Computed values

When Ti on Al's site next to Zr on Al's site in wurtzite AlN (P63mc) (charge 0, spin 1, about Cs symmetry, nucleus: N with 2 Al at 1.83 Å, 1 Zr at 2.03 Å and 1 Ti at 2.10 Å, 2.1 Å from the atom with the most spin) is calculated with r2SCAN on HSE06 geometries (remark: the ground state is unsure), the ¹⁴N NQCC is -1.02 MHz and the Voronoi atomic spin population ρ is 0.092 electrons.